Q: What does PBE0-D3(BJ)//ωB97X-D3(BJ) give for gaseous MnCp2 (remark: a ground state's spin is unsure)?
A: The energy of the doublet relative to the sextet is 40.4 kJ/mol.

Task: estimate the ωB97M-V//PBE0-D3(BJ) result for gaseous Fe(thd)3 (thd: 2,2,6,6-tetramethyl-3,5-heptanedionato) (remark: a ground state's spin is unsure).
Answer: energy of the doublet relative to the sextet 32.6 kJ/mol and energy of the quartet relative to the sextet 65.2 kJ/mol

Task: estimate the ωB97M(2)//PBE0-D3(BJ) result for gaseous Fe(hfac)3 (hfac: hexafluoroacetylacetonato) (remark: a ground state's spin is unsure).
Answer: energy of the doublet relative to the sextet -22.9 kJ/mol and energy of the quartet relative to the sextet 41.8 kJ/mol

Task: estimate the ωB97M(2)//PBE0-D3(BJ) result for gaseous Fe(tfac)3 (tfac: trifluoroacetylacetonato) (remark: a ground state's spin is unsure).
Answer: energy of the doublet relative to the sextet -23.5 kJ/mol and energy of the quartet relative to the sextet 41.6 kJ/mol